{"compound": "gaseous ZrBr", "system": "name: zirconium monobromide", "method": "r²SCAN-D4//ωB97X-D3(BJ)", "remark": "not checked against measurements", "VDE (anion) [eV]": 0.98}
{"compound": "gaseous ZrCl(OMe)", "system": "name: chloro(methoxo)zirconium", "method": "B2GP-PLYP-D3(BJ)//ωB97X-D3(BJ)", "remark": "not checked against measurements", "VDE (anion) [eV]": 1.07}